orthorhombic V12MnSn3 [Pmmm]
functional: r2SCAN
V 3d partial density of states at the Fermi level per eV per V atom: 0.96
Mn 3d partial density of states at the Fermi level per eV per Mn atom: 0.46
Sn 5s partial density of states at the Fermi level per eV per Sn atom: 0.013
Sn 5p partial density of states at the Fermi level per eV per Sn atom: 0.10

orthorhombic Ca2Pd5Pt5 [Pmmm]
functional: r2SCAN
Ca 3d partial density of states at the Fermi level per eV per Ca atom: 0.090
Pd 4d partial density of states at the Fermi level per eV per Pd atom: 0.61
Pt 5d partial density of states at the Fermi level per eV per Pt atom: 0.72